SevenNet-0 (machine-learned potential) predicts that the (100) surface of FeCoNi (space group I4mm) (3.7 Å film) has a γ_surf of 2.42 J/m².
LDA predicts that the (0 1 0) facet of CdHgZnS3 (space group Imm2) (4.0 Å film) has a γ_surf of 0.41 J/m².
LDA gives WVS2Se2 (space group P3m1) a DOS near EF (about ±0.4 eV) of 0.384 states/eV per atom, a spin polarization P close to the Fermi level of -9.48 % and a largest atomic spin magnetic moment of 0.451 μB.
AM05 gives Ga4AlP5 (space group R3m) a reciprocal of the direction-averaged inverse hole effective mass of 0.230 m0.
LDA gives HfNb2VC4 (space group R3m) a DOS near EF (about ±0.4 eV) of 0.397 states/eV per atom.
PBEsol predicts that the point defect Cd(Li) in NaLiTaNbO6 (space group R3) (1 in 4) has a unit-cell edge length a of 5.303 angstrom, a c-axis lattice parameter of 15.07 angstrom, a doped-site bond distance d_avg, averaged over the 6 nearest neighbours of 2.321 angstrom and an atomic volume change ΔΩ/Ω0 of 2.367 %.
PBEsol gives a (111) film of Mg3Cd (about 13 Å thick, with Al for the outermost Cd) a workfunction of 3.88 eV.
SevenNet-l3i5 (machine-learned potential) predicts that the point defect P(i) (q = 0) in KMgP (space group P4/nmm) (24-atom cell, from the pure elements) has an E_f of 1.19 eV.